HISS run on an O vacancy near the interface of Al2O3 on As-terminated GaAs(001), 2.2 Å into the amorphous Al2O3 from interface 1, the upper As-terminated (001) face of GaAs against Al2O3, at a site bonded to 4 Al (remark: one site in one model; a metastable level in HSE06; a nearby site is lower; a lower state of another sort isn't counted; includes a wider rearrangement of the stack; not converged with the cell's size; a lower structure may be missing; the same calculation in HSE06 missed its lab check) finished: E(+2/+1) − EV, with EV of GaAs = 0.38 eV